{"formula": "melt-quenched amorphous InGaZnO₄ (quench rate 3 K/ps)", "case": "Ga atom (bonded to 4 O at 1.84 to 1.93 Å) (the higher in coupling of 2 such), defect-free, quenched sample 4", "xc": "LAK on r2SCAN geometries", "remark": "such values missed their lab check; a learned potential made the glass", "⁷¹Ga quadrupole coupling constant (C_Q) [MHz]": 13.4}